According to r2SCAN+rVV10 on rev-vdW-DF2 geometries, an ordered monolayer of the carboxylic acid C7H6O2 (R-COOH → RCOO* + ½ H2, R = phenyl) on pristine Pd(111) (molecules packed at 3.81 per nm², 2 to a cell) (remark: this kind of calculation missed its lab check; r2SCAN+rVV10's magnetism here may be an artefact; such changes were mostly too negative) has a Φ_coated − Φ_uncoated of -1.36 eV.
At the r2SCAN+rVV10 on rev-vdW-DF2 geometries level, an ordered monolayer of the thiol C12H26S (R-SH → RS* + ½ H2, R = dodecyl) on pristine Cu(110) (molecules packed at 5.58 per nm², 1 to a cell) (remark: this kind of calculation missed its lab check; without the metal adatoms that real thiolates bind; such changes were mostly too negative; a thicker slab binds a little more weakly) shows a Φ_coated − Φ_uncoated of -0.66 eV.
According to BEEF-vdW on rev-vdW-DF2 geometries, an ordered monolayer of the thiol C12H10S (R-SH → RS* + H*, R = biphenyl-4-yl, H* on a surface anion) on clean rutile TiO₂(110) (molecules packed at 3.49 per nm², 2 to a cell) (remark: this kind of calculation missed its lab check; sensitive to the slab's thickness; such changes were mostly too negative) has a work function shift ΔΦ on coating (vacuum-level step, excluding band bending) of -0.74 eV.
According to r2SCAN+rVV10 on rev-vdW-DF2 geometries, an ordered monolayer of the phosphonic acid C10H6F17O3P (R-PO(OH)2 → RPO3H* + H*, R = 1H,1H,2H,2H-perfluorodecyl, H* on a surface anion) on bare wurtzite ZnO(10-10) (2.98 molecules per nm², 1 per cell) (remark: this kind of calculation missed its lab check; such changes were mostly too negative) has a work function shift ΔΦ on coating (vacuum-level step, excluding band bending) of 1.26 eV.
According to r2SCAN+rVV10 on rev-vdW-DF2 geometries, an ordered monolayer of the alkyne C14H26 (R-C≡CH → RCC* + ½ H2, R = dodecyl) on pristine Pt(111) (molecules packed at 4.28 per nm², 2 to a cell) (remark: this kind of calculation missed its lab check; such changes were mostly too negative) has a Φ_coated − Φ_uncoated of -2.50 eV.
At the optB88-vdW on rev-vdW-DF2 geometries level, an ordered monolayer of the alkene C14H28 (Ge-H* + R-CH=CH2 → Ge-CH2CH2R*, R = dodecyl) on Ge(111), with one H on each top Ge atom (4.81 molecules per nm², 2 per cell) (remark: this kind of calculation missed its lab check; such changes were mostly too negative) shows a work function shift ΔΦ on coating (vacuum-level step, excluding band bending) of -0.90 eV.
According to optB88-vdW on rev-vdW-DF2 geometries, an ordered monolayer of the sulfonic acid C4H10O3S (R-SO3H → RSO3* + H*, R = butyl, H* on a surface anion) on bare β-Ga2O3(010) (1.46 molecules per nm², 1 per cell) (remark: this kind of calculation missed its lab check; such changes were mostly too negative) has a work function shift ΔΦ on coating (vacuum-level step, excluding band bending) of -0.56 eV.
At the BEEF-vdW on rev-vdW-DF2 geometries level, an ordered monolayer of the phosphonic acid C4H11O3P (R-PO(OH)2 → RPO3* + H2, R = butyl) on bare Rh(111) (4.6 molecules per nm², 2 per cell) (remark: this kind of calculation missed its lab check; such changes were mostly too negative) shows a Φ_coated − Φ_uncoated of -0.90 eV.